With MACE-MPA-0 (machine-learned potential), we obtain for tetragonal TiNbC2 [P4/mmm] a formation energy of -0.74 eV per atom.
Calculations on orthorhombic La3Ni2Ge2 [Immm] with DFT-r2SCAN yield a formation energy of -0.69 eV per atom.
With DFT-r2SCAN, we obtain for TaO2 [P21/c] a formation energy of -2.85 eV per atom.
With optB88-vdW, we obtain for rhombohedral Nb3Ru4Al [R-3m] (remark: doubtful: it includes the strain energy of another functional's geometry) a formation energy of -0.37 eV per atom.
Calculations on Sb3GaN4 [P3m1] with MACE-MPA-0 (machine-learned potential) (remark: doubtful: it relaxed to a cell whose proportions differ from the given one's by over 8%) yield a formation energy of 0.37 eV per atom.
Calculations on In5AlP4Bi2 [P3m1] with MS0 (remark: doubtful: it includes the strain energy of another functional's geometry) yield a formation energy of -0.15 eV per atom.
With r²SCAN+SOC, we obtain for tetragonal Ca5Tl4Sn [P4/mmm] (remark: doubtful: it includes the strain energy of another functional's geometry) a formation energy of -0.59 eV per atom.
With DFT-r2SCAN, we obtain for rhombohedral Na4ZnP2 [R-3m] a formation energy of -0.51 eV per atom.
Calculations on trigonal PtHfMoS6 [P3m1] with r²SCAN+rVV10 yield a formation energy of -1.00 eV per atom.
With N12, we obtain for monoclinic Ba2SrCaSe3S [C2/m] (C2/m-type order, 42% pairs of dissimilar atoms) (remark: doubtful: it includes the strain energy of another functional's geometry) a formation energy of -1.87 eV per atom.
Calculations on Rb2AgBr7 [I4/mmm] with DFT-HSE06 yield a formation energy of -0.87 eV per atom.
Calculations on Y3MoSe6 [R-3] with DFT-r2SCAN (remark: doubtful: it includes the strain energy of another functional's geometry) yield a formation energy of -1.55 eV per atom.
Calculations on monoclinic CdMnS2 [Cm] with DFT-PBEsol yield a formation energy of -0.54 eV per atom.
Calculations on cubic Mn2CoMg [F-43m] with BEEF-vdW (remark: doubtful) yield a formation energy of 0.13 eV per atom.
Calculations on hexagonal Pd2Al3 [P63/mmc] with DFT-r2SCAN yield a formation energy of -0.57 eV per atom.
Calculations on tetragonal Re3Pt12Ni [P4/mmm] with DFT-r2SCAN yield a formation energy of 0.03 eV per atom.
With OFR2, we obtain for trigonal HfZr3Ti3Tl [P3m1] (remark: doubtful: it includes the strain energy of another functional's geometry) a formation energy of 0.04 eV per atom.
With rev-vdW-DF2, we obtain for triclinic H3CdSI3 [P1] a formation energy of -0.42 eV per atom.
Calculations on tetragonal IrRhSn4 [P4/mmm] with SCAN yield a formation energy of -0.42 eV per atom.
Calculations on monoclinic Cs2Rh2NiS4 [Cm] with DFT-r2SCAN yield a formation energy of -0.86 eV per atom.
Calculations on Al4PAs3 [Amm2] with PET-OMAD-S (machine-learned potential) yield a formation energy of -0.46 eV per atom.
With PET-OMat-S (machine-learned potential), we obtain for Mo3MnIn2C2 [P3m1] a formation energy of -0.03 eV per atom.
Calculations on trigonal TiRuPt2Si5 [P3m1] with r²SCAN-L (remark: doubtful: it includes the strain energy of another functional's geometry) yield a formation energy of -0.42 eV per atom.
Calculations on Fe3Co3Pt4 [P3m1] with DFT-HSE06 yield a formation energy of -0.21 eV per atom.